Calculated properties

When electrons in Cu3VTe3Se in R3m is calculated with r2SCAN + spin-orbit coupling (remark: The undoped crystal's own electrons and holes change the coefficient by 10 μV/K or more up to 10¹⁹ per cm³ at 600 K and up to 10²⁰ at 900 K, and the second set's often at heavier doping and lower temperature too. Those values, of which some even have their sign reversed, hang on the gap, and on giving electrons and holes the same relaxation time. r2SCAN usually makes a gap too narrow. HSE06 gives these bands a gap of 1.03 eV), the (PF/τ)_max (300 K) is 20 ×10¹⁰ W/(m K² s), the (PF/τ)_max (600 K) is 35 ×10¹⁰ W/(m K² s) and the (PF/τ)_max (900 K) is 43 ×10¹⁰ W/(m K² s).